Calculated properties

DFT-HSE06 gives K2SrCd2Te4 (potassium strontium cadmium telluride) in No. 12 a cell volume per atom of 37.1 Å^3/atom.
HISS gives CaIrPd in Imma (remark: doubtful: the k-mesh, or the interpolation on it, may be too coarse) a DOS within ~0.2 eV of EF of 0.326 states/eV per atom.